First-principles data

PBEsol on HSE06 bands with spin–orbit coupling run on zinc-blende cadmium(II) selenide, -1.6% strain applied along the [001] axis finished: 300 K electron mobility averaged over x, y and z = 756.2 cm²/Vs, electron mobility along the stress direction at 300 K = 755.0 cm²/Vs, average electron mobility perpendicular to the stress at 300 K = 756.8 cm²/Vs, directionally averaged hole mobility at 300 K = 55.20 cm²/Vs, μp (∥ stress, 300 K) = 65.82 cm²/Vs, average hole mobility perpendicular to the stress at 300 K = 49.90 cm²/Vs [expt.: unstrained CdSe (zincblende, F-43m): hole mobility = 10 cm²/(V s) (intrinsic); unstrained CdSe (β, F-43m): electron mobility = 500 cm²/(V s) (single crystal, 300 K, largest measured, nearly pure)]
PBEsol on HSE06 bands with spin–orbit coupling run on wurtzite zinc monoxide, (0001) in-plane biaxial strain of +1% finished: 300 K electron mobility averaged over x, y and z = 309.9 cm²/Vs, average in-plane electron mobility at 300 K (strain plane) = 340.9 cm²/Vs, 300 K electron mobility, perpendicular to the plane of strain = 248.1 cm²/Vs [expt.: unstrained ZnO (wurtzite, P63mc): electron mobility = 200 cm²/(V s) (bulk)]